harmonic transition-state theory on rev-vdW-DF2 predicts that fluorine-assisted activation H2* + F* → HF* + H* on Mo(110) precovered with 7.1 F per nm² (1.12 nm² cell) (remark: this method missed its lab check on clean surfaces' barriers; the layer rearranges into a higher form than its reference, and a lower one may exist; an adsorbed state may be short-lived) has a log10 of the backward rate constant in site⁻¹ s⁻¹ at 300 °C and unit coverages of 10.1.